DFT results

Al₄CuNi₅ (P4/mmm, #123)
functional: r2SCAN
formation energy from the elements: -0.56 eV atom⁻¹

In₄Ir₂Mn (R3̄m, #166)
functional: PBEsol
remark: not the ground state
polycrystalline transverse sound velocity: 1.798 km/s
elastic Debye temperature θ_D: 228.8 K

Al₄TiIr₃ (P2/m, #10)
functional: LDA (VWN)
density of states within about 0.2 eV of the Fermi energy: 0.455 states/eV per atom

Pt₄YCa₃ (I4/mmm, #139), uniaxially strained by -0.75% along [001]
functional: HSE06
density of states within about 0.2 eV of the Fermi energy: 0.271 states/eV per atom
strain energy: 0.266 meV per atom
σ (uniaxial, tension positive): -0.585 GPa

Cd₅Zn₃Se₄Te₄ (Cm, #8)
functional: HSE06
computed smallest direct gap: 1.061 eV
median optical transition energy: 5.397 eV

TlHCl₂ (P2₁/m, #11)
functional: vdW-DF-cx
remark: doubtful: it relaxed to a cell whose proportions differ from the given one's by over 8%
formation energy from the elements: -0.90 eV atom⁻¹

Ni₃Pt₂Fe₂ (Cmmm, #65)
functional: PBEsol+DMFT
largest long-lived d-shell local moment in the paramagnetic state: 2.382 Bohr magnetons
largest unscreened (instantaneous) d-shell local moment: 2.685 Bohr magnetons

Sn₃IrCe (I4mm, #107)
functional: r2SCAN
remark: doubtful: it includes the strain energy of another functional's geometry
formation energy from the elements: -0.50 eV atom⁻¹

Na₂SeS (P6₃mc, #186)
functional: HSE06
CBM effective mass: 0.43 m_e

C6H8Cl6Cu2N4 (P-1), -1.6% biaxial strain in the (001) plane
functional: r2SCAN+D3(BJ)
remark: not the ground state
magnetic moment per atom: 0.08 μ_B/atom

GaRu₂LuC (Cmcm, #63)
functional: r2SCAN
density of states within about 0.2 eV of the Fermi energy: 0.428 states/eV per atom

SrPdF5 (Immm)
functional: PBEsol
atomic volume: 16.8 Å^3/atom

copper zinc silicon sulfide (Pmn2₁, #31), uniaxially strained by +1.5% along [010]
functional: r2SCAN
maximum first-shell bond length around silicon: 2.152 Å
mean ε_trans: -0.436 %

MgPbSn2Te4 (Imma), Imma order with 62% unlike pairs
functional: PET-OMAD-S (machine-learned potential)
polycrystalline transverse sound velocity: 1.850 km/s
elastic Debye temperature θ_D: 196.1 K

C4Se6 (P21/c)
functional: PBEsol0
computed smallest direct gap: 2.468 eV

PbAuSeF (P4/nmm, #129)
functional: r2SCAN
lowest zone-centre optic mode frequency (negative when imaginary): -86.69 cm^-1

SnMn₇ (I4/mmm, #139)
functional: MACE-MPA-0 (machine-learned potential)
remark: not the ground state
bulk modulus B: 116 GPa

CdAgCsSe₂ (I4̄m2, #119), at the lattice parameters of CsAgCdTe₂
functional: HSE06
computed E_g: 1.51 eV

phosphoric acid (Cm, #8), external pressure of 4 GPa
functional: rev-vdW-DF2
CBM effective mass: 0.48 m_e

TiIr₄Ta₃ (P4/mmm, #123)
functional: SOGGA
formation energy from the elements: -0.65 eV atom⁻¹

In2PAs (Pm), +0.8% biaxial strain in the (001) plane
functional: GFN1-xTB (tight binding)
strain energy: 1.025 meV per atom
average in-plane stress (tensile positive): 0.758 GPa

WVB₄ (Pmmm, #47), uniaxially strained by +1% along [100]
functional: r2SCAN+SOC
atomic volume: 8.3 Å^3/atom

yttrium zirconate pyrochlore, uniaxially strained by +1.2% along [001]
functional: HSE06
atomic volume: 13.1 Å^3/atom

GeTeF₆ (R3̄, #148)
functional: PBEsol
lowest zone-centre optic mode frequency (negative when imaginary): -249.0 cm^-1